Compound & Symmetry & Theory & Result \\
\hline
CuMn$_{4}$Ti$_{5}$ & P4/mmm & r²SCAN & volume dependence of the magnetic moment, ∂ln m/∂ln V 6.90; bulk modulus B 102 GPa \\
La6Ag2ON & P21/c & r²SCAN+rVV10 & minimum La–N interatomic distance 2.54 Å; minimum La–O interatomic distance 2.58 Å; minimum La–Ag interatomic distance 3.06 Å \\